DFT results

Task: estimate the r2SCAN+rVV10 result for a free-standing (100) film of 8 cation layers cut from polar orthorhombic (Pca21) ZrO2 (polar axis c, with 2 H2O taken up on each face per 26 Å² cell) (remark: not checked against measurements).
Answer: mean bond length of H2O bound to 1 cation (at the surface) 2.35 Å and mean Bader charge of H2O bound to 1 cation (at the surface) 0.01 e

Q: What does r2SCAN+rVV10 give for a free-standing (0001) film of 8 cation layers cut from α (corundum, R-3c) Al2O3 (indexed on a 4.8 × 4.8 × 13.0 Å cell, with 2 HF taken up on each face per 20 Å² cell) (remark: not checked against measurements; sensitive to the arrangement of H)?
A: The mean bond length of H2O bound to 1 cation (at the face with the lower vacuum level) is 1.92 Å and the mean Bader charge of H2O bound to 1 cation (at the face with the lower vacuum level) is -0.01 e.